First-principles data

formula  space group  system  functional  result
Fe2Pt7  P-31m  +1% uniaxial strain along [0001]  MACE-MPA-0 (machine-learned potential)  E(ε) − E(0) 1.252 meV/atom; uniaxial tensile stress (negative in compression) 2.659 GPa
beryllium monoxide  P42/mnm  -0.5% biaxial strain in the (001) plane  PBEsol  E(ε) − E(0) 0.548 meV/atom; average in-plane stress (σxx + σyy)/2 (tensile > 0) -2.049 GPa